Calculated properties

FeHNiO6Te (space group P1, #1) by r2SCAN+U => heat of formation -1.29 eV per atom
Ni9Ge (space group Cmmm), (131) surface by r²SCAN => γ_surf 2.12 J/m2
LiRuO3 (space group R-3) by r²SCAN => net magnetic moment μ 0.00 μB/atom
O7Pt2Rh3 (space group P3, #143), compare: mixture by BEEF-vdW => formation energy calculated with the BEEF-vdW functional -0.516 eV per atom, BEEF-vdW ensemble standard deviation of the formation energy 0.254 eV per atom, spread of ΔE = E − E(competing-phase mixture) 46 meV atom⁻¹, fraction of the ensemble in which it is lower in energy than the mixture of competing phases 0.00 %
S4Si3 (space group C2, #5) by r2SCAN+rVV10 => calculated minimum vertical gap between the valence and conduction bands 1.49 eV
CuFeLa2O6 (space group P2_1/c, #14) by HSE06 => heat of formation -2.38 eV per atom
BiGa5Ge2 (space group R-3m, #166) by r²SCAN => E_compound − E_competing phases 52 meV atom⁻¹, cohesive energy 2.98 eV per atom, density of states at the Fermi level 0.02 per eV per atom
Al6O12W(0001) (space group R-3, #148) by r²SCAN => valence band maximum below the vacuum level 9.39 eV
Cr4HfTa (space group F-43m, #216) by r²SCAN => heat of formation 0.06 eV per atom
GeSnZr (space group C2/m, #12) by PBEsol => net magnetic moment μ 0.00 μB/atom
MnNV (space group P4/nmm, #129) by r²SCAN => volume per atom 10.3 Å^3/atom
Se4Sr2Zr (space group Pbam, #55) by r2SCAN+rVV10 => mass per unit volume 4.91 g/cm^3, E_compound − E_competing phases 34 meV atom⁻¹, cohesive energy 4.96 eV per atom
LaMg2O6Ta (space group P2_1, #4) by r²SCAN => net magnetic moment μ 0.00 μB/atom
trippkeite (copper(II) metaarsenite) by r2SCAN+U+rVV10 => shear modulus 19 GPa, modulus of elasticity 50 GPa
silica (space group I-4m2, #119) by PBE0 => net magnetic moment μ 0.00 μB/atom
As2Ca3Ge4Mn (space group P-3m1, #164) by r²SCAN => net magnetic moment μ 0.00 μB/atom
Cu3InO6 (space group Ia-3, #206) by r²SCAN (remark: the magnetic order is undecided) => largest atom-resolved magnetic moment 0.04 μB, magnetic polarization J 0.03 T, Fermi-level spin polarization magnitude 47 %, energy gain of the FM state over the most stable alternative spin configuration 0.6 meV per magnetic atom
B12C2Tm (space group Imma, #74) by r²SCAN => heat of formation -0.26 eV per atom
Cd4CuO5 (space group P-1, #2) by r2SCAN+U => net magnetic moment μ 0.00 μB/atom
Ta3WMoB5O20 (space group I41md) by HSE06 => volume per atom 8.8 Å^3/atom
Fe2O5V (space group P-1, #2) by r2SCAN+U => heat of formation -1.94 eV per atom
O7Ti2W (space group C2/m, #12) by r2SCAN+rVV10 => mass per unit volume 5.19 g/cm^3, E_compound − E_competing phases 93 meV atom⁻¹, cohesive energy 6.68 eV per atom
Fe5Ge2Mn (space group I4/mmm, #139) by r²SCAN => calculated band gap 0.00 eV
K3LiGe4 (space group Pnma) by r2SCANh => electronic band gap (r2SCANh hybrid meta-GGA) 1.96 eV
Ba3Fe4Ge6Ru2 (space group I4/mmm, #139) by r²SCAN => heat of formation -0.33 eV per atom
CaO6Ru2 (space group Pnma, #62) by HSE06 => calculated minimum vertical gap between the valence and conduction bands 1.43 eV
Pt2Se6SnV (space group P-1, #2) by r2SCAN+rVV10 => volume per atom 21.4 Å^3/atom
arsenic pentafluoride(10-11) (space group R32, #155) by r2SCAN+rVV10 => γ_surf 0.09 J/m2
BaWF8 (space group P212121) by r²SCAN => heat of formation -3.31 eV per atom
CrNb6O4 (space group P4/mmm, #123), double counting: following, bands: pbesol, kelvin: 600 by PBEsol+DMFT at 600 K, paramagnetic => calculated paramagnetic-phase band gap from dynamical mean-field theory 0.0 eV, maximum persistent local magnetic moment along one axis in the paramagnetic state (DMFT) 2.09 μB, largest equal-time local moment ⟨m_z²⟩^(1/2) from dynamical mean-field theory (DMFT) 2.85 μB
LuVO3 (space group Pnma) by r2SCANh => volume per atom 10.9 Å^3/atom
InNTa (space group P-3m1, #164) by r²SCAN => mass per unit volume 10.08 g/cm^3, E_compound − E_competing phases 579 meV atom⁻¹, cohesive energy 5.37 eV per atom, density of states at the Fermi level 0.60 per eV per atom